{"compound": "Cl3CsNi", "space_group": "P63/mmc", "method": "DFT-PBEsol", "cell parameter a [Å]": 7.100, "c [Å]": 5.849, "theoretical density [g cm⁻³]": 3.876, "average nearest-neighbor distance ⟨dNN⟩ [Å]": 2.607, "minimum interatomic distance [Å]": 2.370, "observed": "a = 7.17, c = 5.94 Å (BaNiO3 type)"}